{"compound": "(01-12) surface of α-AlF3 at its hexacoordinate site", "system": "reaction Al* + 3 F* + 2 PEt3(g) → Al vacancy + AlF3(PEt3)2(g) at a top Al atom (originally bonded to 6 F), 1.92 nm² cell", "method": "RPBE//r2SCAN+rVV10", "remark": "not checked against measurements", "overall reaction energy, normalized per atom removed [eV]": 1.77}